First-principles data

PET-OMAD-S (machine-learned potential) predicts that InSr3 (space group P4/mmm) has an isotropic shear modulus μ (Hill approximation) of 9.76 GPa, a polycrystalline Young's modulus (Hill) of 24.34 GPa, a stiffness matrix element C11 of 28.08 GPa, a stiffness matrix element C12 of 9.71 GPa, a stiffness matrix element C13 of 12.61 GPa and a stiffness matrix element C33 of 19.46 GPa. vdW-DF3-opt2 predicts that Ga2PSb (space group Pmn21) has an enthalpy of formation of -0.2 eV per atom. DFT (PBEsol) predicts that Ru2YSrGe2 (space group P4mm) has a product of resistivity and electron mean free path in the ab plane of 21.43 10⁻¹⁶ Ω m², a c-axis resistivity–mean free path product of 18.84 10⁻¹⁶ Ω m², a Voigt-Reuss-Hill Poisson ratio ν_VRH of 0.244, an isotropic aggregate V_P of 4.109 km/s, a polycrystalline shear wave velocity of 2.391 km/s and a θ_D from the mean sound velocity of 285.3 K. EAM (force field) predicts that PtPdW (space group Cmcm) (under biaxial strain of +1.2% in the (100) plane) has a total energy per atom referenced to zero strain of 3.915 meV atom⁻¹ and a mean in-plane normal stress in the tension-positive convention of 3.239 GPa. Experimentally, CaZrO3 (orthorhombic perovskite, Pnma) has a refractive index of 2.05 (at 589 nm, least principal value). r2SCAN meta-GGA gives calcium zirconium oxide (space group R-3c) a lowest q = 0 optical phonon frequency ν_opt (minus sign if imaginary) of -137.3 cm-1, a mean high-frequency relative permittivity of 4.229, a static refractive index n(0) averaged over directions of 2.057 and a birefringence Δn (n_e − n_o) of -0.041. PET-OMat-S (machine-learned potential) gives WPbBaO6 (space group P312) (at p = 2 GPa) a cell volume per atom of 17 Å^3/atom. PET-OMat-S (machine-learned potential) predicts that SiGe13 (space group I-4m2) has a bulk modulus B of 58 GPa. rVV10 predicts that Hf4Si3GeS4 (space group I-42m) has a computed VBM–CBM gap of 0.0 eV.